- Er5Hg2Te2 [Cmce], (100) surface: r2SCAN+rVV10 work function 3.61 eV
- scheelite-type WPbO4, temperature: 900, bands: hse06, carriers: electrons, doping: 19: strained cells' stresses (r2SCAN) longitudinal modulus, as AMSET was given it 111 GPa
- rhombohedral Ta6C3N [R-3]: r2SCAN meta-GGA net magnetic moment 0.00 μB/atom
- rhombohedral SnAl3GeSb3 [R3m]: r2SCAN+rVV10 calculated band gap 0.66 eV
- K3WN3 [Cmcm], temperature: 600, bands: hse06, carriers: holes, doping: 19: perturbation theory (r2SCAN) electronic permittivity, as AMSET was given it 4.2
- orthorhombic Ag2La2Ca2Se3S3 [Pmn2_1]: r2SCAN meta-GGA volume 23.7 Å³/atom
- triclinic Mg2B2O5: r2SCAN meta-GGA mean linear thermal expansion at 300 K in the full quasi-harmonic approximation by r2SCAN 8.9 10⁻⁶/K, share of the positive part of the expansion at 300 K that modes with a negative Grüneisen parameter cancel, by r2SCAN 0.00 %, lowest thermal expansion in any direction at 300 K by r2SCAN 1.1 10⁻⁶/K, highest thermal expansion in any direction at 300 K by r2SCAN 19.2 10⁻⁶/K, thermal expansion along the least expanding axis at 300 K by r2SCAN 1.1 10⁻⁶/K
- monoclinic Mo2BaCs2O8 [C2/c], temperature: 300: Boltzmann equation in PET-MAD, on a structure that the potential relaxed and DFT didn't mean width of the phonons, as a share of their frequency, at 300 K by the Boltzmann equation in a learned potential 14.12 %
- monoclinic Bi2In2Na2Sb5As [Pm]: r2SCAN meta-GGA bulk modulus 21 GPa
- monoclinic Ag2Ge2Sb2Se5S (20-1) [P2_1]: r2SCAN meta-GGA surface energy 0.24 J/m2
- monoclinic TiHf3Pb4O12 [Pc]: r2SCAN meta-GGA bulk modulus 100 GPa
- trigonal GaCd2AsS2 [P3m1]: r2SCAN+rVV10 bulk modulus 66 GPa
- orthorhombic GaIn3LiP3TeS [Imm2], temperature: 300: Boltzmann equation in PET-MAD, on a structure that the potential relaxed and DFT didn't share of the lattice thermal conductivity that is tunnelling between modes at 300 K by the Boltzmann equation in a learned potential 0.69 %, share of the heat-carrying phonons' scattering that is by four-phonon collisions at 300 K by the Boltzmann equation in a learned potential 16.9 %, free path beyond which half of the heat is carried at 300 K by the Boltzmann equation in a learned potential 107.7 nm, lattice thermal conductivity along a at 300 K by the Boltzmann equation in a learned potential 18.01 W/(m K), lattice thermal conductivity along b at 300 K by the Boltzmann equation in a learned potential 17.13 W/(m K), lattice thermal conductivity along c at 300 K by the Boltzmann equation in a learned potential 4.03 W/(m K)
- NiAs-type MnSe [P63/mmc]: r2SCAN, Reuss's bound at 300 K Reuss bulk modulus at 300 K by r2SCAN 66.6 GPa
- orthorhombic BaRbP [Pbcn]: r2SCAN+rVV10 shear modulus 8 GPa, Young's modulus 21 GPa
- orthorhombic Rb3As9P2 [Pbcn]: r2SCAN+rVV10 shear modulus 4.3 GPa, Young's modulus 11.6 GPa